{"compound": "monoclinic MgGeO2(OH)2", "space_group": "P21, monoclinic", "method": "HSE06+D3", "average volume per atom [Å³/atom]": 7.7}
{"compound": "VAsO4F", "space_group": "P2/c", "method": "r2SCAN+U+rVV10", "average volume per atom [Å³/atom]": 9.7}